When Au2O48Sr16Ti11Zr3 (P1, No. 1) is calculated with r²SCANh, the theoretical band gap with spin-orbit coupling is 1.48 eV, the density is 5.60 g/cm³ and the energy above competing phases is 52 meV/atom. We ran r2SCAN on Hf4N14Zr9 (P-3m1, No. 164) and found that its net magnetic moment is 0.00 μB/atom. When Cd4S3Se (I-42m, No. 121) is calculated with HSE06, the theoretical least direct gap is 1.93 eV and the theoretical band gap with spin-orbit coupling is 1.87 eV. When In5IrSm3 (P-62m, No. 189) is calculated with PBEsol, the volume is 24.1 Å³/atom. When BiFeO4 (211) (I4_1md, No. 109) is calculated with r²SCAN+U+rVV10, the surface energy is 1.27 J/m2. When the (0001) surface of LiZr2N3 (P-3m1) is calculated with r2SCAN (remark: may be polar), the surface energy is 1.94 J/m2. When orthorhombic perovskite CaF3K is calculated with r2SCAN, the volume is 16.5 Å³/atom. We ran the study of doping limits (r²SCAN, against HSE06's band edges) on AlAs4LiSi2 (I-4, No. 82) and found that its p-type doping limit above the valence-band top is 0.46 eV, its n-type doping limit below the conduction-band bottom is 0.53 eV and its lower doping limit is 0.46 eV.